The point defect $\mathrm{Rh_{Ga}}$ in InGaZnO$_4$ (indium gallium zinc oxide) in P2/m (ordered cations, spin moment of 1 μB in the +1 charge state and 2 μB in the 0 charge state) was studied in DFT (r2SCAN) (remark: such values missed their lab check), where its energy released on relaxing charge state +1 from the equilibrium geometry of charge state 0 to its own equals 0.89 eV, its mean number of phonons emitted (Huang–Rhys factor) on relaxing in charge state +1 from the charge 0 geometry equals 26, its effective phonon frequency ħΩ for charge state +1 in the +1/0 configuration coordinate diagram equals 29 meV, its energy released on relaxing charge state 0 from the equilibrium geometry of charge state +1 to its own equals 1.01 eV, its mean number of phonons emitted (Huang–Rhys factor) on relaxing in charge state 0 from the charge +1 geometry equals 30 and its effective phonon frequency ħΩ for charge state 0 in the +1/0 configuration coordinate diagram equals 29 meV.
The point defect $\mathrm{Pd_{Si}}$ in beta-trisilicon tetranitride (spin magnetic moments of 1 and 0 μB in charge states -3 and -4, respectively) was studied in HISS (remark: an unsure charge correction; such values missed their lab check), where its energy released on relaxing charge state -3 from the equilibrium geometry of charge state -4 to its own equals 1.37 eV, its mean number of phonons emitted (Huang–Rhys factor) on relaxing in charge state -3 from the charge -4 geometry equals 55, its effective phonon frequency ħΩ for charge state -3 in the -3/-4 configuration coordinate diagram equals 22 meV, its energy released on relaxing charge state -4 from the equilibrium geometry of charge state -3 to its own equals 1.63 eV, its mean number of phonons emitted (Huang–Rhys factor) on relaxing in charge state -4 from the charge -3 geometry equals 41 and its effective phonon frequency ħΩ for charge state -4 in the -3/-4 configuration coordinate diagram equals 36 meV.
Interstitial C in alpha-Al2O3 in R-3c (net spin 0 μB at charge +2 and 1 μB at charge +1, in a metastable form at charge +2) was studied in DFT (r2SCAN) (remark: the same atoms are lower as another defect; one charge is never the lowest (negative U); from an extrapolated curve; such values missed their lab check), where its energy released on relaxing charge state +1 from the equilibrium geometry of charge state +2 to its own equals 4.82 eV and its mean number of phonons emitted (Huang–Rhys factor) on relaxing in charge state +1 from the charge +2 geometry equals 81.
Within hybrid DFT (HSE06), Sn on Si's site in Si2N2O in Cmc21 (net spin 0 μB at charge 0 and 1 μB at charge -1) (remark: one charge is never the lowest (negative U); such values missed their lab check) is found to have an energy released on relaxing charge state 0 from the equilibrium geometry of charge state -1 to its own of 1.79 eV, a mean number of phonons emitted (Huang–Rhys factor) on relaxing in charge state 0 from the charge -1 geometry of 65, an effective phonon frequency ħΩ for charge state 0 in the 0/-1 configuration coordinate diagram of 25 meV, an energy released on relaxing charge state -1 from the equilibrium geometry of charge state 0 to its own of 1.55 eV, a mean number of phonons emitted (Huang–Rhys factor) on relaxing in charge state -1 from the charge 0 geometry of 46 and an effective phonon frequency ħΩ for charge state -1 in the 0/-1 configuration coordinate diagram of 30 meV.
The point defect $\mathrm{Mn_{Ga}}$ in monoclinic gallia (Ga site in a shell of 6 O, mean radius 2.00 Å, charge states 0 and -1 with net moments of 4 μB and 5 μB respectively) was studied in DD-r2SCAN (remark: such values missed their lab check), where its energy released on relaxing charge state 0 from the equilibrium geometry of charge state -1 to its own equals 1.46 eV, its mean number of phonons emitted (Huang–Rhys factor) on relaxing in charge state 0 from the charge -1 geometry equals 28, its effective phonon frequency ħΩ for charge state 0 in the 0/-1 configuration coordinate diagram equals 49 meV, its energy released on relaxing charge state -1 from the equilibrium geometry of charge state 0 to its own equals 1.53 eV, its mean number of phonons emitted (Huang–Rhys factor) on relaxing in charge state -1 from the charge 0 geometry equals 33 and its effective phonon frequency ħΩ for charge state -1 in the 0/-1 configuration coordinate diagram equals 43 meV.
The point defect $\mathrm{Ca_{Hf}}$ in monoclinic hafnium dioxide (net spin moment: 0 μB for charge 0, 1 μB for charge -1, metastable defect configuration for charge -1) was studied in hybrid DFT (HSE06) (remark: one charge is never the lowest (negative U); such values missed their lab check), where its energy released on relaxing charge state -1 from the equilibrium geometry of charge state 0 to its own equals 4.14 eV.
The point defect $\mathrm{B_{Si}}$ in 4H-carborundum (Si_h site, net magnetic moment 1 μB when the charge is 0 and 0 μB when it is -1) was studied in hybrid DFT (HSE06) (remark: such values missed their lab check), where its energy released on relaxing charge state 0 from the equilibrium geometry of charge state -1 to its own equals 0.23 eV, its mean number of phonons emitted (Huang–Rhys factor) on relaxing in charge state 0 from the charge -1 geometry equals 4.2, its effective phonon frequency ħΩ for charge state 0 in the 0/-1 configuration coordinate diagram equals 42 meV, its energy released on relaxing charge state -1 from the equilibrium geometry of charge state 0 to its own equals 1.18 eV, its mean number of phonons emitted (Huang–Rhys factor) on relaxing in charge state -1 from the charge 0 geometry equals 15 and its effective phonon frequency ħΩ for charge state -1 in the 0/-1 configuration coordinate diagram equals 77 meV.
Fe on Si's site in alpha-quartz SiO2 in P3221 (net spin 4 μB at charge 0 and 5 μB at charge -1, in a metastable form at charge -1) was studied in hybrid DFT (HSE06) (remark: such values missed their lab check), where its energy released on relaxing charge state 0 from the equilibrium geometry of charge state -1 to its own equals 1.16 eV, its mean number of phonons emitted (Huang–Rhys factor) on relaxing in charge state 0 from the charge -1 geometry equals 30, its effective phonon frequency ħΩ for charge state 0 in the 0/-1 configuration coordinate diagram equals 30 meV, its energy released on relaxing charge state -1 from the equilibrium geometry of charge state 0 to its own equals 1.37 eV, its mean number of phonons emitted (Huang–Rhys factor) on relaxing in charge state -1 from the charge 0 geometry equals 35 and its effective phonon frequency ħΩ for charge state -1 in the 0/-1 configuration coordinate diagram equals 33 meV.
The point defect $\mathrm{O_{Ge}}$ in Ge (germanium) (spin magnetic moments of 1 and 0 μB in charge states -1 and -2, respectively) was studied in HISS (remark: it has rearranged away from the named sites; such values missed their lab check), where its energy released on relaxing charge state -1 from the equilibrium geometry of charge state -2 to its own equals 0.15 eV, its mean number of phonons emitted (Huang–Rhys factor) on relaxing in charge state -1 from the charge -2 geometry equals 11, its effective phonon frequency ħΩ for charge state -1 in the -1/-2 configuration coordinate diagram equals 14 meV, its energy released on relaxing charge state -2 from the equilibrium geometry of charge state -1 to its own equals 0.14 eV, its mean number of phonons emitted (Huang–Rhys factor) on relaxing in charge state -2 from the charge -1 geometry equals 11 and its effective phonon frequency ħΩ for charge state -2 in the -1/-2 configuration coordinate diagram equals 13 meV.
The point defect $\mathrm{Nb_{Ga}}$ in GaN (gallium(III) nitride) (spin magnetic moments of 1 and 2 μB in charge states +1 and 0, respectively) was studied in hybrid DFT (HSE06) (remark: such values missed their lab check), where its energy released on relaxing charge state +1 from the equilibrium geometry of charge state 0 to its own equals 0.64 eV, its mean number of phonons emitted (Huang–Rhys factor) on relaxing in charge state +1 from the charge 0 geometry equals 12, its effective phonon frequency ħΩ for charge state +1 in the +1/0 configuration coordinate diagram equals 49 meV, its energy released on relaxing charge state 0 from the equilibrium geometry of charge state +1 to its own equals 0.61 eV, its mean number of phonons emitted (Huang–Rhys factor) on relaxing in charge state 0 from the charge +1 geometry equals 12 and its effective phonon frequency ħΩ for charge state 0 in the +1/0 configuration coordinate diagram equals 46 meV.
Within DD-r2SCAN, $\mathrm{Al_{Si}}$-$\mathrm{V_{Si}}$ in Si (elemental silicon) (spin magnetic moments of 0 and 1 μB in charge states +1 and 0, respectively) (remark: such values missed their lab check) is found to have an energy released on relaxing charge state +1 from the equilibrium geometry of charge state 0 to its own of 0.06 eV, a mean number of phonons emitted (Huang–Rhys factor) on relaxing in charge state +1 from the charge 0 geometry of 7.0, an effective phonon frequency ħΩ for charge state +1 in the +1/0 configuration coordinate diagram of 9 meV, an energy released on relaxing charge state 0 from the equilibrium geometry of charge state +1 to its own of 0.10 eV, a mean number of phonons emitted (Huang–Rhys factor) on relaxing in charge state 0 from the charge +1 geometry of 11 and an effective phonon frequency ħΩ for charge state 0 in the +1/0 configuration coordinate diagram of 9 meV.
The point defect $\mathrm{Tc_{Si}}$ in zinc-blende SiGe (atomically ordered alloy, net magnetization 1 μB/cell (q = 0), 0 μB/cell (q = -1)) was studied in HISS (remark: such values missed their lab check), where its energy released on relaxing charge state 0 from the equilibrium geometry of charge state -1 to its own equals 0.06 eV, its mean number of phonons emitted (Huang–Rhys factor) on relaxing in charge state 0 from the charge -1 geometry equals 2.2, its effective phonon frequency ħΩ for charge state 0 in the 0/-1 configuration coordinate diagram equals 27 meV, its energy released on relaxing charge state -1 from the equilibrium geometry of charge state 0 to its own equals 0.06 eV, its mean number of phonons emitted (Huang–Rhys factor) on relaxing in charge state -1 from the charge 0 geometry equals 2.2 and its effective phonon frequency ħΩ for charge state -1 in the 0/-1 configuration coordinate diagram equals 28 meV.
The point defect $\mathrm{Zn_{La}}$ in hexagonal lanthanum(III) oxide in P$\bar{3}$m1 (spin magnetic moments of 1 and 0 μB in charge states 0 and -1, respectively) was studied in DFT (r2SCAN) (remark: the same atoms are lower as another defect; from an extrapolated curve; such values missed their lab check), where its energy released on relaxing charge state 0 from the equilibrium geometry of charge state -1 to its own equals 0.63 eV and its mean number of phonons emitted (Huang–Rhys factor) on relaxing in charge state 0 from the charge -1 geometry equals 26.
Within HISS, $\mathrm{V_{O}}$-$\mathrm{H_{i}}$ in cubic indium sesquioxide (net spin moment: 1 μB for charge +2, 0 μB for charge +1, metastable defect configuration for charge +1) (remark: one charge is never the lowest (negative U); the pair isn't bound at some charges; from an extrapolated curve; such values missed their lab check) is found to have an energy released on relaxing charge state +1 from the equilibrium geometry of charge state +2 to its own of 0.51 eV and a mean number of phonons emitted (Huang–Rhys factor) on relaxing in charge state +1 from the charge +2 geometry of 19.